First-principles data

1. Cs₂SnCl₄Br₂ (1 0 0) surface in I4/mmm, t_film = 7.5 Å: HSEsol E_vac − E_CBM 4.04 eV
2. ordered Hf₀.₈Zr₀.₂Se₁.₂Te₀.₈ in P3m1, Sb_Te (site 2 of 4), 1 of 12 replaced: DFT (r2SCAN) (remark: doubtful: it includes the strain energy of another functional's geometry) substitution energy 1.65 eV